{"compound": "PbFCl-type BaClF", "method": "HSE", "optical dielectric constant": 2.76, "optical index n": 1.66, "birefringence magnitude": 0.013, "below-bandgap Fresnel reflectance": 0.062, "high-frequency polarizability α∞ [Å³ per formula unit]": 6.19, "measured": "refractive index = 1.64 (tetragonal, single value)"}
{"compound": "gamma-MgAgSb", "method": "r2SCAN + spin-orbit coupling", "remark": "The undoped crystal's own electrons and holes change the coefficient by 10 μV/K or more up to 10²¹ per cm³ at 300 K, up to 10²¹ at 600 K and up to 10²¹ at 900 K, and the second set's often at heavier doping and lower temperature too. Those values hang on the overlap, and on giving electrons and holes the same relaxation time. r2SCAN can close a real gap. HSE06 gives these bands no gap", "intrinsic carrier conc. (T = 300 K) [cm⁻³]": 5.8e+20, "intrinsic carrier conc. (T = 600 K) [cm⁻³]": 6e+20, "intrinsic carrier conc. (T = 900 K) [cm⁻³]": 6.3e+20}
{"compound": "Mn5Fe", "space_group": "Cmmm", "method": "r²SCAN", "avg. on-site spring constant k of Mn [N/m]": 120, "avg. on-site spring constant k of Fe [N/m]": 142}
{"compound": "Ca6Co3ScO12", "space_group": "C2", "method": "r2SCAN+U", "energy above the ground-state hull [meV atom⁻¹]": 17, "theoretical density [g/cc]": 4.35}